DFT results

r²SCAN+SOC gives Cs2CuScI6 (space group Fm-3m, cubic) a hole-band spin splitting of 0.00 meV, a spin-splitting parameter α of the valence band of 0.00 eV Å, a spin-orbit-induced spin splitting in the conduction band of 0.00 meV and a SOC-induced spin-splitting parameter α (conduction band) of 0.00 eV Å.
DFT-r2SCAN predicts that AgS (space group P63/mmc) has a λ_dip (reflectance) of 530 nm and a minimum reflectance of the dip of 9 %.
r²SCAN+U predicts that Ba3Hf2MoO9 (space group C2/m, monoclinic) has an absolute value of the spin moment μS at the Mo site (SOC included) of 1.09 Bohr magnetons.
DFT-r2SCAN predicts that TiIr3B4 (space group P63/m) has a density of states at the Fermi level with spin-orbit coupling of 0.44 per eV per atom and a cohesive energy including spin-orbit coupling of 6.56 eV atom⁻¹.
DFT-r2SCAN predicts that Ag2Zr3OF12 (space group R-3m, rhombohedral) has a ΔHf of -3.41 eV atom⁻¹.
DFT-HSE06 gives MgTe (space group Fm-3m) a computed Eg of 1.08 eV. As measured, MgTe (phase not stated) has a band gap of 3.6 eV.
r²SCAN+rVV10 predicts that TlAg2BiI6 (space group R3, rhombohedral) has an average Tl Bader charge of 0.60 e, an average Ag Bader charge of 0.40 e, an average Bi Bader charge of 1.19 e and an average I Bader charge of -0.43 e.
r²SCAN+rVV10 predicts that C17H17N3O (space group P21, monoclinic) has an energy above the hull (EAH) of 202 meV atom⁻¹, a cohesion energy of 5.00 eV atom⁻¹ and a calculated density of 1.38 g/cc.